Relaxed structures from a DFT study of OH adsorbed on bare Re(0001)

They can include metastable forms and reference structures, such as a clean host or a free molecule. Learned potentials proposed many of the starting structures, and made any amorphous part.

A slab (HORe64), relaxed in r2SCAN+rVV10 with the first 32 atoms held:
66
Lattice="11.0061 0 0 -5.503 9.5315 0 0 0 24" pbc="T T F"
Re 0 1.589 5
Re 2.752 1.589 5
Re 5.503 1.589 5
Re 8.255 1.589 5
Re -1.376 3.971 5
Re 1.376 3.971 5
Re 4.127 3.971 5
Re 6.879 3.971 5
Re -2.752 6.354 5
Re 0 6.354 5
Re 2.752 6.354 5
Re 5.503 6.354 5
Re -4.127 8.737 5
Re -1.376 8.737 5
Re 1.376 8.737 5
Re 4.127 8.737 5
Re 1.376 0.794 7.226
Re 4.127 0.794 7.226
Re 6.879 0.794 7.226
Re 9.63 0.794 7.226
Re 0 3.177 7.226
Re 2.752 3.177 7.226
Re 5.503 3.177 7.226
Re 8.255 3.177 7.226
Re -1.376 5.56 7.226
Re 1.376 5.56 7.226
Re 4.127 5.56 7.226
Re 6.879 5.56 7.226
Re -2.752 7.943 7.226
Re 0 7.943 7.226
Re 2.752 7.943 7.226
Re 5.503 7.943 7.226
Re -0.002 1.587 9.52
Re 2.75 1.587 9.516
Re 5.501 1.591 9.519
Re 8.251 1.591 9.52
Re -1.38 3.971 9.513
Re 1.373 3.977 9.512
Re 4.126 3.972 9.514
Re 6.876 3.973 9.52
Re -2.757 6.358 9.52
Re 0.001 6.354 9.513
Re 2.746 6.355 9.512
Re 5.504 6.357 9.515
Re -1.381 8.74 9.52
Re 1.375 8.742 9.513
Re 4.127 8.741 9.519
Re -4.13 8.739 9.57
Re 4.164 0.815 11.604
Re 6.88 0.78 11.613
Re 9.597 0.814 11.606
Re 1.379 0.87 11.647
Re 0.004 3.175 11.597
Re 2.751 3.174 11.595
Re 5.49 3.186 11.619
Re 8.268 3.185 11.613
Re 6.879 5.519 11.603
Re -1.375 5.566 11.596
Re 1.38 5.559 11.613
Re 4.131 5.563 11.595
Re -0.004 7.941 11.596
Re 2.756 7.943 11.597
Re 5.44 7.903 11.647
Re -2.68 7.903 11.651
O -4.133 8.74 13.01
H -4.141 8.741 13.973

A slab (HORe64), relaxed in r2SCAN+rVV10 with the first 32 atoms held:
66
Lattice="11.0061 0 0 -5.503 9.5315 0 0 0 24" pbc="T T F"
Re 0 1.589 5
Re 2.752 1.589 5
Re 5.503 1.589 5
Re 8.255 1.589 5
Re -1.376 3.971 5
Re 1.376 3.971 5
Re 4.127 3.971 5
Re 6.879 3.971 5
Re -2.752 6.354 5
Re 0 6.354 5
Re 2.752 6.354 5
Re 5.503 6.354 5
Re -4.127 8.737 5
Re -1.376 8.737 5
Re 1.376 8.737 5
Re 4.127 8.737 5
Re 1.376 0.794 7.226
Re 4.127 0.794 7.226
Re 6.879 0.794 7.226
Re 9.63 0.794 7.226
Re 0 3.177 7.226
Re 2.752 3.177 7.226
Re 5.503 3.177 7.226
Re 8.255 3.177 7.226
Re -1.376 5.56 7.226
Re 1.376 5.56 7.226
Re 4.127 5.56 7.226
Re 6.879 5.56 7.226
Re -2.752 7.943 7.226
Re 0 7.943 7.226
Re 2.752 7.943 7.226
Re 5.503 7.943 7.226
Re -0.005 1.591 9.52
Re 2.747 1.588 9.52
Re 5.499 1.588 9.516
Re 8.251 1.592 9.52
Re -1.38 3.973 9.52
Re 1.37 3.971 9.513
Re 4.123 3.977 9.512
Re 6.876 3.973 9.514
Re -2.753 6.358 9.516
Re -0.007 6.359 9.52
Re 2.751 6.355 9.513
Re 5.496 6.355 9.512
Re -4.129 8.741 9.52
Re 1.368 8.741 9.52
Re 4.124 8.742 9.513
Re -1.38 8.739 9.57
Re 1.339 0.815 11.606
Re 6.912 0.816 11.603
Re 9.628 0.781 11.613
Re 4.128 0.871 11.647
Re 0.01 3.185 11.613
Re 2.753 3.175 11.597
Re 5.501 3.175 11.595
Re 8.239 3.186 11.619
Re -1.378 5.52 11.603
Re 1.374 5.566 11.596
Re 4.128 5.559 11.613
Re 6.88 5.563 11.595
Re -2.817 7.904 11.647
Re 2.745 7.941 11.596
Re 5.506 7.943 11.597
Re 0.068 7.903 11.651
O -1.383 8.741 13.01
H -1.388 8.744 13.973

A slab (HORe64), relaxed in rev-vdW-DF2 with the first 32 atoms held:
66
Lattice="11.06 0 0 -5.53 9.5782 0 0 0 24.1176" pbc="T T F"
Re 0 1.597 5.024
Re 2.765 1.597 5.024
Re 5.53 1.597 5.024
Re 8.295 1.597 5.024
Re -1.383 3.99 5.024
Re 1.383 3.99 5.024
Re 4.147 3.99 5.024
Re 6.913 3.99 5.024
Re -2.766 6.385 5.024
Re 0 6.385 5.024
Re 2.766 6.385 5.024
Re 5.53 6.385 5.024
Re -4.147 8.78 5.024
Re -1.383 8.78 5.024
Re 1.383 8.78 5.024
Re 4.147 8.78 5.024
Re 1.383 0.798 7.261
Re 4.147 0.798 7.261
Re 6.913 0.798 7.261
Re 9.677 0.798 7.261
Re 0 3.193 7.261
Re 2.765 3.193 7.261
Re 5.53 3.193 7.261
Re 8.295 3.193 7.261
Re -1.383 5.587 7.261
Re 1.383 5.587 7.261
Re 4.147 5.587 7.261
Re 6.913 5.587 7.261
Re -2.766 7.982 7.261
Re 0 7.982 7.261
Re 2.765 7.982 7.261
Re 5.53 7.982 7.261
Re 0 1.593 9.563
Re 2.765 1.594 9.559
Re 5.53 1.597 9.563
Re 8.293 1.597 9.564
Re -1.384 3.989 9.556
Re 1.382 3.995 9.555
Re 4.148 3.991 9.556
Re 6.912 3.99 9.563
Re -2.768 6.388 9.563
Re 0.003 6.384 9.555
Re 2.761 6.384 9.555
Re 5.531 6.387 9.559
Re -4.148 8.78 9.614
Re -1.386 8.782 9.563
Re 1.383 8.783 9.556
Re 4.149 8.782 9.563
Re 4.185 0.818 11.659
Re 6.915 0.783 11.668
Re 9.645 0.817 11.662
Re 1.387 0.873 11.702
Re 0.006 3.187 11.653
Re 2.767 3.189 11.65
Re 5.518 3.199 11.674
Re 8.309 3.198 11.668
Re 6.914 5.544 11.659
Re -1.381 5.591 11.651
Re 1.387 5.585 11.667
Re 4.152 5.588 11.65
Re -2.692 7.939 11.705
Re 5.466 7.94 11.702
Re -0.002 7.979 11.651
Re 2.772 7.98 11.653
O -4.15 8.782 13.071
H -4.156 8.783 14.044

A slab (HORe64), relaxed in vdW-DF2 with the first 32 atoms held:
66
Lattice="11.3362 0 0 -5.6681 9.8175 0 0 0 24.72" pbc="T T F"
Re 0 1.637 5.15
Re 2.835 1.637 5.15
Re 5.668 1.637 5.15
Re 8.503 1.637 5.15
Re -1.417 4.09 5.15
Re 1.417 4.09 5.15
Re 4.251 4.09 5.15
Re 7.085 4.09 5.15
Re -2.835 6.545 5.15
Re 0 6.545 5.15
Re 2.835 6.545 5.15
Re 5.668 6.545 5.15
Re -4.251 8.999 5.15
Re -1.417 8.999 5.15
Re 1.417 8.999 5.15
Re 4.251 8.999 5.15
Re 1.417 0.818 7.443
Re 4.251 0.818 7.443
Re 7.085 0.818 7.443
Re 9.919 0.818 7.443
Re 0 3.272 7.443
Re 2.835 3.272 7.443
Re 5.668 3.272 7.443
Re 8.503 3.272 7.443
Re -1.417 5.727 7.443
Re 1.417 5.727 7.443
Re 4.251 5.727 7.443
Re 7.085 5.727 7.443
Re -2.835 8.181 7.443
Re 0 8.181 7.443
Re 2.835 8.181 7.443
Re 5.668 8.181 7.443
Re 0.002 1.633 9.809
Re 2.831 1.634 9.805
Re 5.667 1.637 9.806
Re 8.5 1.637 9.807
Re -1.419 4.089 9.798
Re 1.416 4.095 9.797
Re 4.251 4.091 9.798
Re 7.084 4.09 9.806
Re -2.838 6.549 9.809
Re 0.002 6.544 9.798
Re 2.829 6.544 9.797
Re 5.668 6.549 9.805
Re -1.422 9.001 9.809
Re 1.417 9.002 9.798
Re 4.254 9 9.809
Re -4.252 9 9.87
Re 0.005 3.268 11.943
Re 2.835 3.27 11.94
Re -1.415 5.73 11.941
Re 4.254 5.727 11.94
Re -0.002 8.178 11.941
Re 2.839 8.18 11.943
Re 4.295 0.844 11.951
Re 7.087 0.799 11.959
Re 9.879 0.841 11.954
Re 1.422 0.914 12.001
Re 5.651 3.282 11.966
Re 8.52 3.281 11.959
Re 1.42 5.725 11.959
Re 7.085 5.675 11.951
Re -2.742 8.128 12.004
Re 5.586 8.129 12.001
O -4.252 9 13.399
H -4.25 8.997 14.369

A slab (HORe64), relaxed in RPBE with the first 32 atoms held:
66
Lattice="11.1348 0 0 -5.5674 9.643 0 0 0 24.2808" pbc="T T F"
Re 0 1.608 5.059
Re 2.784 1.608 5.059
Re 5.567 1.608 5.059
Re 8.352 1.608 5.059
Re -1.392 4.018 5.059
Re 1.392 4.018 5.059
Re 4.175 4.018 5.059
Re 6.96 4.018 5.059
Re -2.784 6.428 5.059
Re 0 6.428 5.059
Re 2.784 6.428 5.059
Re 5.567 6.428 5.059
Re -4.175 8.839 5.059
Re -1.392 8.839 5.059
Re 1.392 8.839 5.059
Re 4.175 8.839 5.059
Re 1.392 0.803 7.311
Re 4.175 0.803 7.311
Re 6.96 0.803 7.311
Re 9.743 0.803 7.311
Re 0 3.214 7.311
Re 2.784 3.214 7.311
Re 5.567 3.214 7.311
Re 8.352 3.214 7.311
Re -1.392 5.625 7.311
Re 1.392 5.625 7.311
Re 4.175 5.625 7.311
Re 6.96 5.625 7.311
Re -2.784 8.036 7.311
Re 0 8.036 7.311
Re 2.784 8.036 7.311
Re 5.567 8.036 7.311
Re 0 1.604 9.629
Re 2.783 1.605 9.626
Re 5.566 1.608 9.628
Re 8.349 1.608 9.629
Re -1.394 4.017 9.621
Re 1.391 4.022 9.621
Re 4.176 4.018 9.622
Re 6.958 4.018 9.628
Re -2.787 6.432 9.63
Re 0.002 6.428 9.621
Re 2.779 6.428 9.621
Re 5.568 6.431 9.626
Re -1.397 8.841 9.63
Re 1.392 8.843 9.621
Re 4.177 8.841 9.629
Re -4.177 8.84 9.681
Re 4.213 0.824 11.735
Re 6.96 0.788 11.744
Re 9.709 0.823 11.737
Re 0.005 3.209 11.728
Re 2.784 3.21 11.726
Re 5.554 3.221 11.749
Re 8.365 3.221 11.744
Re -1.391 5.63 11.727
Re 1.396 5.623 11.743
Re 4.179 5.627 11.726
Re 6.961 5.582 11.735
Re -0.004 8.033 11.727
Re 2.79 8.035 11.728
Re 1.395 0.877 11.78
Re -2.714 7.995 11.784
Re 5.505 7.996 11.78
O -4.181 8.843 13.187
H -4.193 8.848 14.156
